Simulation summary

According to r2SCAN+rVV10, GeAsTe3 [R-3] has a calculated energy band gap of 0.4 eV.
At the DFT (PBEsol) level, PrPdZn4 [P-6m2] shows a fully quasi-harmonic average linear thermal expansivity at room temperature using the PBEsol functional of 18.5 10⁻⁶/K, a fraction of the positive thermal expansion canceled by negative-Grüneisen modes at room temperature (PBEsol) of 0.0 % and a PBEsol-calculated average linear TEC mismatch with a 21 × 10⁻⁶ K⁻¹ target at room temperature of 4.3 10⁻⁶/K.